Task: estimate the DFT-r2SCAN result for a magnesium-on-bismuth substitution (MgBi) (next to 1 Sb and 5 Se) in monoclinic Bi3SbSe3 (P21/m) (1-in-12 replacement).
Answer: substitution energy -1.13 eV

Task: estimate the DFT (LDA) result for a zinc-on-aluminum substitution (ZnAl) in tetragonal AlFe4Si3 (P4/mmm) (1-in-4 replacement) (remark: doubtful: it includes the strain energy of another functional's geometry).
Answer: substitution energy 1.47 eV